Task: estimate the PBEsol on HSE06 geometries result for interstitial O (charge -2; 3.6 Å into the amorphous InGaZnO4 from the interface; nearest its centre are O at 0.0 Å, Zn at 2.1 Å and In at 2.1 Å) in a stack of amorphous SiO2 on amorphous InGaZnO4 (remark: atoms' shifts narrowly missed their lab check; one small model of the interface; includes a wider rearrangement of the stack).
Answer: initial-state Zn 2p binding energy shift due to the defect, for a single atom 2.1 Å from the defect centre -0.77 eV, initial-state ΔBE(In 3d) due to the defect (avg. of 2 atoms, 2.1 Å from defect center) -0.85 eV, initial-state In 3d binding energy shift due to the defect, for a single atom 2.2 Å from the defect centre -0.60 eV, initial-state O 1s binding energy shift due to the defect, for a single atom 2.5 Å from the defect centre -1.04 eV, initial-state O 1s binding energy shift due to the defect, for a single atom 2.7 Å from the defect centre -0.92 eV and initial-state O 1s binding-energy shift caused by the defect (one atom 2.8 Å from the defect's centre, the 4th highest in value of 4 sorts there) -0.97 eV